Calculated properties

r2SCAN+rVV10 run on layered hexagonal ZnS doped with 41.7 cat% Cd, held flat, fully relaxed, single Zn₂₈Cd₂₀S₄₈ SQS finished: average QTAIM atomic charge of Zn = 1.00 e, average QTAIM atomic charge of Cd = 0.98 e, average QTAIM atomic charge of S = -0.99 e
r2SCAN+rVV10 run on rock salt-type ZnO:Ca (41.7% of cations), fully relaxed, single Zn₂₈Ca₂₀O₄₈ SQS finished: average QTAIM atomic charge of Zn = 1.28 e, average QTAIM atomic charge of Ca = 1.52 e, average QTAIM atomic charge of O = -1.38 e
r2SCAN+rVV10 run on polar orthorhombic (Pca21) Hf₀.₅Zr₀.₅O₂ with Zn on 3.12% of the cation sites and compensating vacancies on 1.56% of the O sites, (111) film, ε_xx = ε_yy = -2%, single SQS cell (Zr₁₆Hf₁₅ZnO₆₃) finished: average QTAIM atomic charge of Zn = 1.38 e
r2SCAN+rVV10 run on rock salt Zn0.67Mg0.33O with S on 8.33% of the anion sites, fully relaxed, single Zn₃₂Mg₁₆O₄₄S₄ SQS finished: average QTAIM atomic charge of Zn = 1.28 e, average QTAIM atomic charge of Mg = 1.75 e, average QTAIM atomic charge of O = -1.47 e, average QTAIM atomic charge of S = -1.05 e
r2SCAN+rVV10 run on Hf₀.₅Zr₀.₅O₂ + 6.25 at.% Zn + 6.25 at.% W (cation basis), orthorhombic Pbca, antipolar, fully relaxed, single Hf₁₄Zr₁₄Zn₂W₂O₆₄ SQS finished: average QTAIM atomic charge of Zn = 1.42 e, average QTAIM atomic charge of Hf = 2.73 e, average QTAIM atomic charge of Zr = 2.69 e, average QTAIM atomic charge of W = 3.14 e, average QTAIM atomic charge of O = -1.33 e